The (110) face of tetragonal SnPtO₄ [I4₁md, #109] (slab thickness = 4.6 Å) was studied in DFT-HSE06, where its theoretical lowest direct bandgap equals 2.180 eV.
Within DFT-HSE06, Cd_Mg in tetragonal Mg₂HfPd₉ [P4/mmm, #123] (1 out of 4) is found to have a substitution energy of 0.83 eV.
The (100) face of tetragonal BaMgAg₂In [I-4m2, #119] (slab thickness = 9.0 Å) was studied in DFT (LDA), where its DOS within ~0.2 eV of EF equals 0.538 states/eV per atom.
rhombohedral IrPd₂AgO₆ [R3, #146] was studied in DFT-PBEsol, where its second-order elastic constant C33 equals 167.5 GPa, its second-order elastic constant C44 equals 11.39 GPa, its VRH Poisson's ratio equals 0.441, its isotropic aggregate VP equals 4.682 km s⁻¹, its shear sound speed (polycrystalline) equals 1.527 km s⁻¹ and its Debye temperature derived from elastic moduli equals 228.5 K.